DFT results

Al3YO6 (space group C2/m), (001)-plane biaxial strain: -3.6% by vdW-DF-cx (remark: doubtful) → hole effective mass (harmonic mean over directions) 1.242 m0
Co2SiO4 (space group Fd-3m), -3% biaxial strain in the (001) plane by DFT-PBE → net spin moment 0.86 Bohr magnetons per atom
barium hydride fluoride (space group F-43m) by DFT (LDA) → volume per atom 18.9 A^3/atom
SnSi2 (space group Cm) by DFT-PBEsol → ΔH_f 0.13 eV per atom
Cd3BeS2Se2 (space group P3m1) by DFT-PBEsol → electron effective mass m* 0.12 m0
SiGe (space group I-4m2) by DFT-r2SCAN → ΔH_f 0.45 eV per atom
Ni5Pd2IrSi8 (space group Pm), +0.75% [100] uniaxial strain by DFT-PBE → maximum distance from Ir to its first-shell neighbors 2.904 Å, average transverse strain -0.277 %
BiMg3 (space group Pm-3m) by DFT-PBE → volume per atom 24.5 A^3/atom
Hf8O13 (space group R-3), -0.8% biaxial strain in the (10-10) plane by PBE0@PBE → theoretical electronic band gap 2.00 eV
L10 CuAu, (001) in-plane biaxial strain of +1%, no out-of-plane cell relaxation by DFT-PBEsol (remark: without LO-TO splitting) → top zone-centre optical mode 192 1/cm
AIS (space group Ama2) by DFT-PBEsol → E − E(I-42d ordering) 45.07 meV/atom
HfZrNbN3 (space group P3m1) by PET-OMat-S (machine-learned potential) (remark: without LO-TO splitting) → top zone-centre optical mode 520 1/cm
Sr2HfRuO6 (space group P4/mmm), at 2 GPa by PET-OMat-S (machine-learned potential) → volume per atom 13.2 A^3/atom
Al7Ga4PrEu2 (space group Immm) by PBE+U → a-axis lattice constant 4.346 Å, unit-cell parameter b 9.987 Å, c 13.34 Å
In3Al3N5P (space group P3m1), +2.4% biaxial strain in the (0001) plane, other dimensions held by DFT-r2SCAN (remark: doubtful) → strain energy 13.90 meV/atom
Lu2ZnS4 (space group Fd-3m), on the lattice of Lu2CdS4 by DFT-PBE → theoretical electronic band gap 0.88 eV; vs lab value: unstrained Lu2ZnS4 (olivine type, Pnma): band gap = 3.7 eV
GaY3C (space group Pm-3m) by revPBE → volume per atom 23.3 A^3/atom
LiNaS2 (space group P3m1), (0001)-plane biaxial strain: -0.75% by DFT-PBEsol → lattice strain perpendicular to the (0001) planes 0.261 %
In2Sc3N5 (space group C2/m), -2.25% [001] uniaxial strain by DFT-PBE → maximum distance from N to its first-shell neighbors 2.340 Å, average transverse strain 0.481 %
MnCoSr2O5 (space group P4/mmm), +1.2% [001] uniaxial strain by BLYP → net spin moment 0.61 Bohr magnetons per atom
3C-silicon carbide, (001)-plane biaxial strain: +2% by Tersoff (force field) → lowest q = 0 optical phonon frequency ν_opt (minus sign if imaginary) 932.5 1/cm
SnSi3C4 (space group P-43m), at 8 gigapascals by GW (G₀W₀@PBE) → theoretical direct band gap 2.529 eV
Al2GaInO6 (space group R3), (0001)-plane biaxial strain: +1.5% by HSE06@PBE → theoretical direct band gap 4.780 eV
CsRbSbTlCl6 (space group F-43m) by DFT-r2SCAN (remark: doubtful: it includes the strain energy of another functional's geometry) → ΔH_f -1.56 eV per atom
MoSSe, isolated sheet, in-plane ε_xx = ε_yy = +2% by rSCAN → ionization potential (IP) 5.79 eV
HgK4CS (space group R3m), (0001)-plane biaxial strain: -1% by DFT-PBE → volume per atom 30.1 A^3/atom
PtCo3Si4 (space group R3) by DFT-PBE (remark: without LO-TO splitting) → top zone-centre optical mode 403 1/cm
Ta3CN2 (space group Amm2), +0.75% [010] uniaxial strain by DFT-PBEsol → volume per atom 11.5 A^3/atom
arsenic sulfoiodide (space group Pnma), (001)-plane biaxial strain: -2% by PET-OMat-S+D3(BJ) (machine-learned potential) → strain energy 4.073 meV/atom, average in-plane stress (tensile positive) -1.180 GPa
ZnCd3S4 (space group P-43m) by DFT-PBEsol (remark: doubtful) → average electronic part of the relative permittivity 6.363
C2GeSi5 (space group Cm) by DFT-PBEsol → volume per atom 15.1 A^3/atom
Al2GaInN4 (space group P3m1), +2% [0001] uniaxial strain by PET-MAD-S 1.6 (machine-learned potential) → volume per atom 12.0 A^3/atom